Simulation summary

When the reaction Mo(PhEt)2 → Mo(PhEt)* + PhEt (Mo(PhEt)2 = bis(ethylbenzene)molybdenum) on SiC (4H polytype, (0001) surface, one H bound to each top Si) (0.98 nm² supercell) is calculated with HSE06-D3(BJ)//r²SCAN+rVV10 (remark: not checked against measurements; a structure isn't fully relaxed; on the hexagonally stacked one of this polytype's two terraces; the gaseous product is hardly bound there), the ΔE<sub>r</sub> for forming the adsorbed products from the non-interacting reactants is 0.79 eV.
We ran rev-vdW-DF2//r²SCAN+rVV10 on the reaction Mo(PhEt)2 → Mo(PhEt)* + PhEt (Mo(PhEt)2 = bis(ethylbenzene)molybdenum) on Cl-terminated monoclinic HfO<sub>2</sub>(-111) (2.3 terminal and 6.9 bridging Cl nm⁻²) (1.31 nm² supercell) (remark: not checked against measurements; includes the strain of a crowded layer) and found that its ΔE<sub>r</sub> for forming the adsorbed products from the non-interacting reactants is 0.55 eV, its energy of the separated products relative to the separated reactants is 1.14 eV and its energy cost of desorbing the volatile by-product is 0.59 eV.
When the reaction F* + HfCl4 → Cl* + HfFCl3 at a full inhibitor layer of (dimethylamino)trimethylsilane (bound by SiMe3(NMe2) → SiMe3(NMe2)*; 0.9 per nm²) on amorphous Al2O3 with 7.2 F per nm² (1.11 nm² cell) is calculated with HSE06-D3(BJ)//r²SCAN+rVV10 (remark: not checked against measurements; one patch of a glass that a learned potential made; the slab has a lower form), the ΔE<sub>r</sub> for forming the adsorbed products from the non-interacting reactants is -1.48 eV and the energy of the separated products relative to the separated reactants is -0.04 eV.
We ran HSE06-D3(BJ)//r²SCAN+rVV10 on the reaction O-H* + Ru(EtCp)2 → O-Ru(EtCp)* + EtCpH (Ru(EtCp)2 = bis(ethylcyclopentadienyl)ruthenium) at a full inhibitor layer of aniline (bound by aniline + OH* → C6H6N* + H2O; 2.7 per nm²), less one molecule per cell, on amorphous MoO<sub>3</sub> with an OH density of 4.1 nm⁻², as a model of native Mo oxide (1.46 nm² supercell) (remark: not checked against measurements; one patch of a glass that a learned potential made) and found that its energy of the separated products relative to the separated reactants is 1.48 eV.
We ran optB88-vdW//r²SCAN+rVV10 on the reaction Ru(tmm)(CO)3 → Ru(tmm)(CO)2* + CO (Ru(tmm)(CO)3 = tricarbonyl(trimethylenemethane)ruthenium) at a full inhibitor layer of 1,3-diisopropylimidazol-2-ylidene (bound by IiPr + H* → C9H17N2*; 0.7 per nm²) on amorphous SiO2 with 4.1 OH per nm² (1.45 nm² cell) (remark: not checked against measurements; one patch of a glass that a learned potential made; the slab has a lower form) and found that its ΔE<sub>r</sub> for forming the adsorbed products from the non-interacting reactants is -0.07 eV and its energy of the separated products relative to the separated reactants is 0.32 eV.
When the reaction C4H9S* → C4H8 + SH* at a full inhibitor layer of butanethiol (bound by BuSH → C4H9S* + ½ H2; 7.0 per nm²) on clean Rh(111) surface (0.99 nm² supercell) is calculated with r²SCAN+rVV10 (remark: this method missed its lab check on layers' densities and losses; r2SCAN+rVV10's magnetism here may be an artefact), the E<sub>rxn</sub>, adsorbed final state is 0.78 eV, the energy change of reaction, with the gaseous product released from the surface is 1.24 eV and the energy cost of desorbing the volatile by-product is 0.47 eV.
We ran optB88-vdW//r²SCAN+rVV10 on the reaction C4H7O2* → C4H7O* + O* at a full inhibitor layer of butanoic acid (bound by nPrCOOH → C4H7O2* + ½ H2; 6.1 per nm²) on clean Cu(111) surface (1.48 nm² supercell) (remark: r2SCAN+rVV10 missed its lab check on layers' densities and losses; the products may lie far above their lowest places) and found that its E<sub>rxn</sub>, adsorbed final state is 1.86 eV.
We ran optB88-vdW//r²SCAN+rVV10 on the reaction F* + Hf(NEtMe)4 → NEtMe* + HfF(NEtMe)3 (Hf(NEtMe)4 = tetrakis(ethylmethylamido)hafnium) on TiN(111), with a full layer of F in the places of the next N (0.93 nm² cell) (remark: not checked against measurements) and found that its ΔE<sub>r</sub> for forming the adsorbed products from the non-interacting reactants is -0.63 eV, its energy of the separated products relative to the separated reactants is 0.49 eV and its energy cost of desorbing the volatile by-product is 1.12 eV.
We ran r²SCAN+rVV10 on the reaction hexyne → C6H9* + H* (by C-H scission, on the surface's metal atoms; hexyne = 3-hexyne) on bare cubic TaN(100), distorted (1.54 nm² supercell) (remark: not checked against measurements; a structure isn't fully relaxed; the ideal slab's distortion is peculiar to this cell) and found that its ΔE<sub>r</sub> for forming the adsorbed products from the non-interacting reactants is -3.01 eV.
When the reaction Ru(tmm)(CO)3 → Ru(tmm)(CO)2* + CO* (Ru(tmm)(CO)3 = tricarbonyl(trimethylenemethane)ruthenium) at a full inhibitor layer of 1-hexene (bound by BuCHCH2 → C6H11* + ½ H2; 4.4 per nm²), less one molecule per cell, on clean Ru(0001) surface (1.57 nm² supercell) is calculated with optB88-vdW//r²SCAN+rVV10 (remark: not checked against measurements; other bonds change too; the inhibitors move aside, over an unknown barrier), the ΔE<sub>r</sub> for forming the adsorbed products from the non-interacting reactants is -1.57 eV.
We ran r²SCAN+rVV10 on the reaction SiH3(NSi2H6) → SiH2(NSi2H6)* + H* at a full inhibitor layer of butanethiol (bound by BuSH → C4H9S* + ½ H2; 6.1 per nm²), less one molecule per cell, on bare W(110) (1.48 nm² cell) (remark: not checked against measurements; other bonds change too; the reference layer relaxed to a lower form) and found that its ΔE<sub>r</sub> for forming the adsorbed products from the non-interacting reactants is -2.14 eV.
When the reaction O-H* + Hf(NMe2)4 → O-Hf(NMe2)3* + HNMe2 (Hf(NMe2)4 = tetrakis(dimethylamido)hafnium) on Si-OH/Ge-H-terminated Si<sub>0.5</sub>Ge<sub>0.5</sub>(100), every dimer having OH on its Si and H on its Ge, on alternate sides of the row (1.22 nm² supercell) is calculated with rev-vdW-DF2//r²SCAN+rVV10 (remark: not checked against measurements; one random arrangement of the alloy), the ΔE<sub>r</sub> for forming the adsorbed products from the non-interacting reactants is -2.08 eV, the energy of the separated products relative to the separated reactants is -1.40 eV and the energy cost of desorbing the volatile by-product is 0.69 eV.
We ran HSE06-D3(BJ)//r²SCAN+rVV10 on the reaction Si-H* + RuO4 → Si-(RuO4·H)* on Si(100)-(2×1) with one Si–OH and one Si–H per dimer and all Si–OH sites along the same edge of the row (1.18 nm² supercell) (remark: not checked against measurements; a structure isn't fully relaxed; its electronic state is in doubt; other bonds change too) and found that its ΔE<sub>r</sub> for forming the adsorbed products from the non-interacting reactants is -4.27 eV.
When the reaction Ru(EtCp)* + H2 → RuH* + EtCpH on β-Si3N4(0001) with 6.0 OH and 6.0 NH per nm², carrying the product of O-H* + Ru(EtCp)(NC4H4) → O-Ru(EtCp)* + pyrrole (1.50 nm² cell) is calculated with ωB97M-V//r²SCAN+rVV10 (remark: not checked against measurements; other bonds change too; the slab has a lower form), the ΔE<sub>r</sub> for forming the adsorbed products from the non-interacting reactants is -0.59 eV, the energy of the separated products relative to the separated reactants is 2.35 eV and the energy cost of desorbing the volatile by-product is 2.94 eV.
We ran optB88-vdW//r²SCAN+rVV10 on the reaction O-H* + Ru(PhEt)(Et-chd) → O-Ru(PhEt)(Et-chd·H)* (Ru(PhEt)(Et-chd) = (1-ethyl-1,4-cyclohexadiene)(ethylbenzene)ruthenium) on a-InGaZnO<sub>4</sub> slab with 6.9 surface OH per nm² (1.16 nm² supercell) (remark: not checked against measurements; one patch of a glass that a learned potential made; the slab has a lower form) and found that its ΔE<sub>r</sub> for forming the adsorbed products from the non-interacting reactants is -1.24 eV.
We ran r²SCAN+rVV10 on the reaction O-H* + Ta(NMe2)5 → O-Ta(NMe2)4* + HNMe2 (Ta(NMe2)5 = pentakis(dimethylamido)tantalum) on disordered RuO<sub>2</sub>/Ru(0001) with 3.8 OH nm⁻², a stand-in for ruthenium's native oxide (1.57 nm² supercell) (remark: not checked against measurements; its electronic state is in doubt; one patch of a glass that a learned potential made) and found that its energy of the separated products relative to the separated reactants is -2.43 eV and its energy cost of desorbing the volatile by-product is 0.40 eV.